{"compound": "Ag₂SiSe₃", "space_group": "Cc, #9", "method": "r²SCAN + spin-orbit coupling", "valence-band spin-splitting energy [meV]": 17, "conduction-band spin splitting [meV]": 0.00, "spin-splitting coefficient αCB [eV Å]": 0.15}